According to rev-vdW-DF2, an ordered monolayer of the alcohol C10H5F17O (R-OH → RO* + H*, R = 1H,1H,2H,2H-perfluorodecyl, H* on a surface anion) on bare rutile TiO2(110) (2.61 molecules per nm², 1 per cell) (remark: this kind of calculation missed its lab check; sensitive to the slab's thickness; such changes were mostly too negative) has a work function shift ΔΦ on coating (vacuum-level step, excluding band bending) of -0.50 eV.
At the r2SCAN+rVV10 level, the reaction O-H* + AlMe3 → O-AlMe2* + CH4 (first ligand exchange) on dried amorphous SiO2, with strained, exposed Si and 1.4 free OH per nm² (1.45 nm² cell) (remark: one patch of a glass that a learned potential made) shows a q_Bader of the reacting O atom at the TS of -1.57 e, a q_Bader of the reacting H atom at the TS of 0.54 e, a q_Bader of the reacting Al atom at the TS of 2.42 e and a q_Bader of the reacting C atom at the TS of -0.67 e.
According to rev-vdW-DF2, the reaction Rh(EtCp)(cod)* → Rh(cyclo[C(CHCH3)CHCHCHCH])(cod)* + H* on Rh(211) (cod: 1,5-cyclooctadiene) (remark: this method missed its lab check) has a transition-state energy relative to the gas-phase reactant of -2.74 eV.
At the PBEsol on r2SCAN geometries level, a Nb-for-Ni substitution in Ni2Si (space group #62) (the lowest of the inequivalent sites, rich limits set by the pure elements or spontaneous vacancies, ignoring other compounds) (remark: not checked against measurements) shows a solution energy of Nb under Ni-rich conditions, relative to bulk Nb of 1.11 eV and a solution energy of Nb under Si-rich conditions, relative to bulk Nb of 0.17 eV.
At the HSE06 ΔSCF on r2SCAN geometries level, a Zn atom (neighbours O at 1.92, 1.94, 2.00 and 2.07 Å; nearest metal Zn at 2.95 Å) in amorphous In-Zn oxide (In:Zn = 2:1) (defect-free, quenched sample 3) (remark: not checked against measurements; a learned potential made the glass) shows a Zn 2p binding energy relative to the average for zinc in the defect-free film of 0.13 eV.
At the HSE06 level, substitutional Si on an Hf site near the amorphous HfO2/amorphous SiO2 interface (0.3 Å into the amorphous HfO2 from interface 2, at a site bonded to 7 O) (remark: one site in one model; a metastable level; the glass itself may hold the carrier; not converged with the cell's size; this method missed its lab check) shows an E(+1/0) − E_V, with E_V of amorphous HfO2 of 0.56 eV, an E_C − E_t (+1/0, a-HfO2) of 4.99 eV, an E(+1/0) − E_V, with E_V of amorphous SiO2 of 1.03 eV, an E_C − E_t (+1/0, a-SiO2) of 6.44 eV, an E(0/-1) − E_V, with E_V of amorphous HfO2 of 5.32 eV and an E_C − E_t (0/-1, a-HfO2) of 0.23 eV.
At the r2SCAN+rVV10 level, rock salt AlN with In on 16.7% of the cation sites and Gd on 16.7% of the cation sites (stress-free, one quasi-random Al32In8Gd8N48 cell) shows an effective coordination number of Al of 4.9, an average bond distance of Al to its bonded neighbors of 2.022 Å, an effective coordination number of Gd of 5.7, an average bond distance of Gd to its bonded neighbors of 2.357 Å, an effective coordination number of In of 5.3 and an average bond distance of In to its bonded neighbors of 2.250 Å.
According to HISS, an O vacancy with 2 N in place of 2 O beside it near the interface of Al2O3 on As-terminated In0.5Ga0.5As(001) (1.0 Å into the amorphous Al2O3 from interface 1, the upper As-terminated (001) face of In0.5Ga0.5As against Al2O3) (remark: one site in one model; shallow levels aren't counted; includes a wider rearrangement of the stack; its depth differs with its charge) has a sole stable charge state within the In0.5Ga0.5As band gap of 0.00 e.
At the ωB97X-D3(BJ) level, gaseous ScCl3(thf)⁺ (doublet, cation of: trichloro(tetrahydrofuran)scandium) shows a distance from the Sc centre to the nearest ligand Cl atom of 2.231 Å, a largest Sc–Cl separation between centre and ligand of 2.385 Å, a r(Sc-O) of 2.036 Å, a narrowest Cl–Sc–Cl angle of 67 °, a θ_max(Cl–Sc–Cl) of 127 ° and a smallest chlorine–scandium–oxygen angle of 109 °.
At the DD-r2SCAN level, B on Al's site next to Sc on Al's site in wurtzite AlN (space group P63mc) (in its lowest form at each charge) (remark: not checked against measurements) shows a relaxation volume in charge state 0 of -3.2 Å^3, a slope of the defect formation energy versus biaxial strain in the (001) plane (tensile positive) for charge state 0 of 13 meV/%, a rate of change of the formation energy with uniaxial-stress tensile strain along [100], q = 0, lowest value over orientations of -12 meV/% and a highest slope of formation energy vs. tensile strain among defect orientations, uniaxial stress along [100], charge 0 of 16 meV/%.
At the HSE06 level, Al on Hf's site next to Ta on Hf's site in HfO2 (space group Pca21) (charge -1, spin 1/2, about C1 symmetry, nucleus: Al with 6 O at 1.89 to 2.10 Å, part of the defect, 3.73 Å from the atom with the most spin) (remark: the electron may be partly the host's own; the sign means little, as η is near 1) shows an e²qQ/h of ²⁷Al of 2.24 MHz and an asymmetry parameter η of 0.93.
At the HSE06 ΔSCF on r2SCAN geometries level, an O atom (of a hydroxyl; neighbours Zn at 2.07 Å (which has 4 O), In at 2.15 Å (5 O), In at 2.35 Å (6 O); H at 0.995 Å; 0.99 Å from the defect) at an O vacancy holding two H (charge +2; as one H on metal and a hydroxyl; the missing O was bonded to 2 In and 2 Zn; nearest metals Zn at 1.8 Å, In at 2.4 Å, In at 2.4 Å, Zn at 2.8 Å and Zn at 3.6 Å) in amorphous InZnO_x (In/Zn = 1/5) (remark: a learned potential made the glass; without the cell's charged background, about 0.2 eV higher per unit of positive charge) shows an O 1s binding energy relative to the average for oxygen in the defect-free film of 2.02 eV.
According to HSE06, the complex formed by a Ta-for-Zr substitution and a H interstitial in monoclinic ZrO2 (charge -1, spin 1/2, about C1 symmetry) has a total hydrogen spin population of 0.00 electrons, a total oxygen spin population of 0.22 electrons, a total tantalum spin population of 0.68 electrons and a total zirconium spin population of 0.09 electrons.
At the rev-vdW-DF2 level, the reaction Ti(CH2)(CH3)* → Ti(CH3)* + CH2* on Si/Ti-terminated Ti5Si3(0001) (remark: this method missed its lab check; the program warned about an electronic state) shows an energy barrier for the surface reaction from the adsorbed initial state of 0.05 eV.
According to GGA-PBEsol, KTaO3 (space group Pm-3m) (cubic perovskite structure, in shear on (001) along [110], other stresses relaxed) (remark: not checked against measurements; in r2SCAN an instability sets in before the peak) has a shear strain (engineering) at peak stress of 42 %.
At the r2SCAN with half a core hole level, an O atom (neighbours Ga at 1.81 Å (which has 4 O), Zn at 1.96 Å (4 O), Zn at 2.13 Å (6 O)) in amorphous GaZnO_x (Ga/Zn = 5/1) (defect-free, quenched sample 5, 1 eV broadening, energy scale calibrated to ZnO's measured peak) (remark: not checked against measurements; a learned potential made the glass) shows a σ_peak (O K-edge absorption, 1st of 3 peaks) of 1.16 Mb, a peak absorption cross section at the oxygen K edge (2nd peak out of 3) of 0.76 Mb and an O K-edge XAS peak height (absolute cross section, 3rd of 3 peaks) of 0.40 Mb.